1. the reaction chd* → cyclo[CH2CHCHCHCHCH]* + H* on Ru(0001) precovered with 1.3 cod per nm², 1.59 nm² cell, chd: 1,3-cyclohexadiene, cod: 1,5-cyclooctadiene: harmonic transition-state theory on r2SCAN+rVV10//rev-vdW-DF2 (remark: the same calculation in rev-vdW-DF2 missed its lab check on clean surfaces' barriers; any barrier to entering the layer is left out; may be too fast, as any rise to the separated fragments isn't counted) base-10 logarithm of the reaction probability per incident gas molecule at 300 °C, if not blocked by the layer 0.0